Compound, System, Method, Remark, Result
CHC* → C2* + H* on Si-terminated NbSi2(10-12) with 11.7 Si/nm² preadsorbed, simulation cell of 1.53 nm² in the surface plane, optB88-vdW//rev-vdW-DF2, "the same calculation in rev-vdW-DF2 missed its lab check on clean surfaces' barriers; the surface itself rearranges; the layer has a lower arrangement that the search missed; the barrier may be too high, as the path starts above the reactants' lowest state; a lower path, on which other bonds change too, may exist", Ea from the adsorbed reactant 2.06 eV
decomposition of CH3CCH* to CH3CC* + H* over Al/Ni-terminated NiAl(110) in the presence of coadsorbed Al(CH3) (5.3 nm⁻²), simulation cell of 0.94 nm² in the surface plane, r2SCAN+rVV10//rev-vdW-DF2, "the same calculation in rev-vdW-DF2 missed its lab check on clean surfaces' barriers; the layer rearranges into a higher form than its reference, and a lower one may exist", "Ea from the adsorbed reactant 1.57 eV; reverse Ea relative to isolated adsorbed products 1.26 eV; transition-state energy relative to that on the clean surface, both referenced to the gas phase 0.60 eV"
CNH2(ads) → CNH(ads) + H(ads) on CoSi2(110) with mixed Co/Si termination, -, optB88-vdW//rev-vdW-DF2, the same calculation in rev-vdW-DF2 missed its lab check, Ea from the adsorbed reactant 1.13 eV
"step Al(N,N'-dimethylacetamidinate)Cl2* → AlCl2* + N,N'-dimethylacetamidinate* on Al-terminated Ni2Al3(10-11)", "Me-amd: N,N'-dimethylacetamidinate", rev-vdW-DF2, "this method missed its lab check; the barrier may be far too high, as the path may not begin at the reactant's lowest pose", "Ea from the adsorbed reactant 0.57 eV; apparent activation barrier, referenced to the gas-phase reactant -2.15 eV"
"MoSi2(110) surface step CCHCHCHCHC(a) → CCHCHCCHC(a) + H(a) (tetragonal phase, Mo/Si-terminated)", -, RPBE//rev-vdW-DF2, "the barrier may be too low, as DFT didn't follow the whole path", Ea from the adsorbed reactant 0.96 eV
RuF4–F bond-breaking step RuF5* → RuF4* + F* on Al-terminated RuAl(100) with 5.6 CH3 nm⁻² preadsorbed, simulation cell of 1.07 nm² in the surface plane, optB88-vdW//rev-vdW-DF2, "the same calculation in rev-vdW-DF2 missed its lab check on clean surfaces' barriers; the layer rearranges into a higher form than its reference, and a lower one may exist", "Ea from the adsorbed reactant 0.54 eV; reverse Ea relative to isolated adsorbed products 2.22 eV; transition-state energy relative to that on the clean surface, both referenced to the gas phase 1.48 eV"
CH3OH* → CH3O* + H* on Ir(111) precovered with 9.7 O/nm², simulation cell of 1.03 nm² in the surface plane, rev-vdW-DF2, "this method missed its lab check on clean surfaces' barriers; the layer rearranges into a higher form than its reference, and a lower one may exist; the barrier may be too high, as the path starts above the reactants' lowest state; the search may have missed a lower arrangement of the layer", Ea from the adsorbed reactant 1.34 eV; reverse Ea relative to isolated adsorbed products 0.33 eV
dissociation of adsorbed SiH3N(CH3)2 into adsorbed SiH2N(CH3)2 and H on the Si-terminated (111) surface of C54-phase TiSi2 with 8.8 preadsorbed Si atoms per nm², simulation cell of 1.36 nm² in the surface plane, RPBE//rev-vdW-DF2, "the reactant is unbound in this method, so this means little", Ea from the adsorbed reactant 0.69 eV